Simulation summary

* Ga2CO in P-6m2: DFT (PBE) atomic volume 12 Å³ per atom
* Ba2CeZrO6 in P4/mmm, +1.2% uniaxial strain parallel to [110]: SevenNet-0 (machine-learned potential) atomic volume 17 Å³ per atom
* GeSi7 in Amm2: DFT (r2SCAN) atomic volume 20 Å³ per atom
* NbW4MoC6 in P-6m2, under biaxial strain of -1% in the (0001) plane: DFT (PBEsol) atomic volume 10 Å³ per atom
* zinc-blende SiGe in F-43m: DFT (LDA) atomic volume 21 Å³ per atom
* Na3TaNb2O9 in Amm2: DFT (PBEsol) atomic volume 12 Å³ per atom
* Si2GeO6 in C2: DFT (PBE) atomic volume 14 Å³ per atom
* ScInO3 in R3c, under biaxial strain of +1% in the (10-10) plane: MACE-MPA-0 (machine-learned potential) atomic volume 13 Å³ per atom
* ZnGePAs in R3m, -1% biaxial strain in the (0001) plane: DFT (LDA) atomic volume 20 Å³ per atom
* SnSi3C2Ge2 in Cm, -2% uniaxial strain along [100]: DFT (PBE) atomic volume 17 Å³ per atom
* Ga2NP in P3m1: DFT (PBEsol) atomic volume 16 Å³ per atom
* TaWCrC in P-3m1: DFT (PBE) atomic volume 13 Å³ per atom